GFN1-xTB (tight binding) run on Pb5HgSeTe5 (space group P3m1) finished: shear modulus (Hill average) = 41.73 GPa, Young's modulus (Hill average) = 108.4 GPa, elastic constant C11 = 140.7 GPa, elastic constant C12 = 45.30 GPa, elastic constant C13 = 80.45 GPa, elastic constant C33 = 119.0 GPa
PET-OMat-S (machine-learned potential) run on ZrCoNiZn (space group F222) (remark: doubtful: it relaxed to a cell whose proportions differ from the given one's by over 8%) finished: shear modulus (Hill average) = 36.76 GPa, Young's modulus (Hill average) = 101.5 GPa, Poisson's ratio (Hill average) = 0.381, longitudinal speed of sound in a polycrystal = 4.843 km/s, transverse speed of sound in a polycrystal = 2.127 km/s, elastic Debye temperature = 296.6 K
PET-OMat-S (machine-learned potential) run on Ag3BiSe4 (space group Pmn21) finished: shear modulus (Hill average) = 8.47 GPa, Young's modulus (Hill average) = 23.85 GPa, energy relative to the Pc structure = -22.20 meV/atom, Poisson's ratio (Hill average) = 0.408, longitudinal speed of sound in a polycrystal = 3.006 km/s, transverse speed of sound in a polycrystal = 1.184 km/s
PET-MAD-S 1.6 (machine-learned potential) run on ordered KBr0.8I0.2 (space group C2/m) finished: shear modulus (Hill average) = 8.47 GPa, Young's modulus (Hill average) = 21.06 GPa, Poisson's ratio (Hill average) = 0.244, longitudinal speed of sound in a polycrystal = 2.973 km/s, transverse speed of sound in a polycrystal = 1.730 km/s, elastic Debye temperature = 170.4 K
MACE-MPA-0 (machine-learned potential) run on HfAuZn4 (space group P6/mmm) finished: shear modulus (Hill average) = 33.60 GPa, Young's modulus (Hill average) = 90.68 GPa, elastic constant C11 = 184.9 GPa, elastic constant C12 = 73.30 GPa, elastic constant C13 = 62.95 GPa, elastic constant C33 = 143.9 GPa
SevenNet-0 (machine-learned potential) run on NaLi5Se6 (space group R32) finished: shear modulus (Hill average) = 5.93 GPa, Young's modulus (Hill average) = 16.40 GPa, elastic constant C11 = 29.45 GPa, elastic constant C12 = 26.76 GPa, elastic constant C13 = -0.20 GPa, elastic constant C33 = 109.3 GPa
PET-OMat-S+D3(BJ) (machine-learned potential) run on AgCdSbS4 (space group I-4) finished: shear modulus (Hill average) = 8.39 GPa, Young's modulus (Hill average) = 22.63 GPa, elastic constant C11 = 32.04 GPa, elastic constant C12 = 15.96 GPa, elastic constant C13 = 26.61 GPa, elastic constant C33 = 36.68 GPa
SevenNet-0 (machine-learned potential) run on Cs5AuAsP (space group R-3m), R-3m ordering, 100% unlike pairs finished: shear modulus (Hill average) = 4.31 GPa, Young's modulus (Hill average) = 11.86 GPa, highest zone-centre vibration of the computed cell = 322.5 cm⁻¹, energy relative to the R3m order = 7.002 meV/atom, Poisson's ratio (Hill average) = 0.377, longitudinal speed of sound in a polycrystal = 2.127 km/s
PET-OMat-S (machine-learned potential) run on Ta4Cr3 (space group I4/mmm) finished: shear modulus (Hill average) = 59.96 GPa, Young's modulus (Hill average) = 164.2 GPa, elastic constant C11 = 334.8 GPa, elastic constant C12 = 149.2 GPa, elastic constant C13 = 146.2 GPa, elastic constant C33 = 335.7 GPa
PET-OMat-S (machine-learned potential) run on MnFe5Ni2 (space group P42/mmc) finished: shear modulus (Hill average) = 51.70 GPa, Young's modulus (Hill average) = 138.0 GPa, highest zone-centre vibration of the computed cell = 299.7 cm⁻¹, Poisson's ratio (Hill average) = 0.335
MACE-MPA-0 (machine-learned potential) run on Ta4Mn (space group I4/m) finished: shear modulus (Hill average) = 68.62 GPa, Young's modulus (Hill average) = 187.7 GPa, elastic constant C11 = 315.2 GPa, elastic constant C12 = 180.5 GPa, elastic constant C13 = 199.8 GPa, elastic constant C33 = 345.6 GPa
MACE-MPA-0 (machine-learned potential) run on VZnCd2 (space group P4/mmm) finished: shear modulus (Hill average) = 33.16 GPa, Young's modulus (Hill average) = 86.50 GPa, elastic constant C11 = 99.25 GPa, elastic constant C12 = 60.74 GPa, elastic constant C13 = 59.99 GPa, elastic constant C33 = 102.7 GPa